Compound  Symmetry  experiment  Functional  Result
CsCoF4  P4/mmm  -  r2SCAN+U fit to orders  spin-wave bandwidth from exchange constants fitted to magnetic orderings 62 meV; Curie-Weiss temperature from energy mapping -508 K; spin-wave speed c from a spin model fitted to the energies of magnetic orderings 25.8 km s⁻¹; molecular-field Néel point (fit to ordered spin states) 481 K
pseudo-hollandite RbCr5Se8  -  -  r2SCAN fit to orders  spin-wave bandwidth from exchange constants fitted to magnetic orderings 79 meV; Curie-Weiss temperature from energy mapping 258 K; spin wave stiffness coefficient from exchange constants fitted to spin configurations 76 meV Å²
KNiCl3  Pm-3m  -  r2SCAN+U+rVV10 fit to orders  spin-wave bandwidth from exchange constants fitted to magnetic orderings 140 meV; Curie-Weiss temperature from energy mapping -649 K; spin-wave speed c from a spin model fitted to the energies of magnetic orderings 58.7 km s⁻¹
BaFe2O4  P6322  -  r2SCAN+U fit to orders  spin-wave bandwidth from exchange constants fitted to magnetic orderings 144 meV; Curie-Weiss temperature from energy mapping -1456 K; spin-wave speed c from a spin model fitted to the energies of magnetic orderings 46.4 km s⁻¹; molecular-field Néel point (fit to ordered spin states) 1402 K
HeFe2F6  Fm-3m  -  r2SCAN+U fit to orders  spin-wave bandwidth from exchange constants fitted to magnetic orderings 67 meV; Curie-Weiss temperature from energy mapping -712 K; spin-wave speed c from a spin model fitted to the energies of magnetic orderings 22.4 km s⁻¹
Lu2NiMnO6  P21/c  -  r2SCAN+U fit to orders  spin-wave bandwidth from exchange constants fitted to magnetic orderings 57 meV; Curie-Weiss temperature from energy mapping 120 K; spin wave stiffness coefficient from exchange constants fitted to spin configurations 51 meV Å²
Co2PtS3  P-4m2  -  r2SCAN+rVV10 fit to orders  spin-wave bandwidth from exchange constants fitted to magnetic orderings 145 meV; Curie-Weiss temperature from energy mapping -953 K
KNiCrF6  F-43m  -  r2SCAN+U fit to orders  spin-wave bandwidth from exchange constants fitted to magnetic orderings 61 meV; Curie-Weiss temperature from energy mapping 134 K; spin wave stiffness coefficient from exchange constants fitted to spin configurations 68 meV Å²
fluorite-type CoF2  -  CoF2 (rutile, P42/mnm): Curie-Weiss temperature = -50 K (Curie-Weiss fit above about 50 K)  r2SCAN+U fit to orders  spin-wave bandwidth from exchange constants fitted to magnetic orderings 4 meV; Curie-Weiss temperature from energy mapping -62 K; molecular-field Néel point (fit to ordered spin states) 17 K
CrI3  C2/m  CrI3 (P3112): Curie-Weiss temperature = 70 K  r2SCAN+rVV10 fit to orders  spin-wave bandwidth from exchange constants fitted to magnetic orderings 30 meV; Curie-Weiss temperature from energy mapping 104 K; spin wave stiffness coefficient from exchange constants fitted to spin configurations 36 meV Å²
FeSbO3  R3m  -  r2SCAN+U fit to orders  spin-wave bandwidth from exchange constants fitted to magnetic orderings 76 meV; Curie-Weiss temperature from energy mapping -859 K; spin-wave speed c from a spin model fitted to the energies of magnetic orderings 27.6 km s⁻¹; molecular-field Néel point (fit to ordered spin states) 690 K
alpha-VO(SO4)  -  -  r2SCAN+U fit to orders  spin-wave bandwidth from exchange constants fitted to magnetic orderings 7 meV; Curie-Weiss temperature from energy mapping 9 K; spin wave stiffness coefficient from exchange constants fitted to spin configurations 19 meV Å²
MgNi3O4  Pm-3m  -  r2SCAN+U fit to orders  spin-wave bandwidth from exchange constants fitted to magnetic orderings 127 meV; Curie-Weiss temperature from energy mapping -463 K; spin-wave speed c from a spin model fitted to the energies of magnetic orderings 44.1 km s⁻¹; molecular-field Néel point (fit to ordered spin states) 476 K
KAgNi2F6  Pmn21  -  r2SCAN+U fit to orders  spin-wave bandwidth from exchange constants fitted to magnetic orderings 59 meV; Curie-Weiss temperature from energy mapping -243 K; spin-wave speed c from a spin model fitted to the energies of magnetic orderings 20.6 km s⁻¹; molecular-field Néel point (fit to ordered spin states) 230 K
FeRhF6  R-3  -  r2SCAN+U fit to orders  spin-wave bandwidth from exchange constants fitted to magnetic orderings 4 meV; Curie-Weiss temperature from energy mapping 29 K; spin wave stiffness coefficient from exchange constants fitted to spin configurations 17 meV Å²
FeHfF6  Immm  -  r2SCAN+U fit to orders  spin-wave bandwidth from exchange constants fitted to magnetic orderings 1 meV; Curie-Weiss temperature from energy mapping -4 K; molecular-field Néel point (fit to ordered spin states) 4 K
KMnCrF6  F-43m  KMnCrF6 (tetragonal): Curie-Weiss temperature = -20.6 K  r2SCAN+U fit to orders  spin-wave bandwidth from exchange constants fitted to magnetic orderings 29 meV; Curie-Weiss temperature from energy mapping 88 K; spin wave stiffness coefficient from exchange constants fitted to spin configurations 30 meV Å²
SrAg2MnV2O8  C2/c  -  r2SCAN+U fit to orders  spin-wave bandwidth from exchange constants fitted to magnetic orderings 1 meV; Curie-Weiss temperature from energy mapping 8 K; spin wave stiffness coefficient from exchange constants fitted to spin configurations 2 meV Å²
MnBr  R-3m  -  r2SCAN+U+rVV10 fit to orders  spin-wave bandwidth from exchange constants fitted to magnetic orderings 230 meV; Curie-Weiss temperature from energy mapping -1189 K; spin-wave speed c from a spin model fitted to the energies of magnetic orderings 68.5 km s⁻¹
Tl2CoPdF6  P4/mmm  -  r2SCAN+U fit to orders  spin-wave bandwidth from exchange constants fitted to magnetic orderings 414 meV; spin-wave speed c from a spin model fitted to the energies of magnetic orderings 25.7 km s⁻¹
Rb2NiMnCl6  P4/mmm  -  r2SCAN+U fit to orders  spin-wave bandwidth from exchange constants fitted to magnetic orderings 108 meV; Curie-Weiss temperature from energy mapping -236 K; spin-wave speed c from a spin model fitted to the energies of magnetic orderings 13.3 km s⁻¹; molecular-field Néel point (fit to ordered spin states) 342 K
Bi2CoMnO6  R3  -  r2SCAN+U fit to orders  spin-wave bandwidth from exchange constants fitted to magnetic orderings 80 meV; Curie-Weiss temperature from energy mapping 229 K; spin wave stiffness coefficient from exchange constants fitted to spin configurations 100 meV Å²
BaNiF4  Cmc21  -  r2SCAN+U fit to orders  spin-wave bandwidth from exchange constants fitted to magnetic orderings 29 meV; Curie-Weiss temperature from energy mapping -117 K; spin-wave speed c from a spin model fitted to the energies of magnetic orderings 14.9 km s⁻¹; molecular-field Néel point (fit to ordered spin states) 113 K
Mn3Pd2F10  P42/mnm  -  r2SCAN+U fit to orders  spin-wave bandwidth from exchange constants fitted to magnetic orderings 84 meV; Curie-Weiss temperature from energy mapping -220 K; spin-wave speed c from a spin model fitted to the energies of magnetic orderings 3.8 km s⁻¹; molecular-field Néel point (fit to ordered spin states) 311 K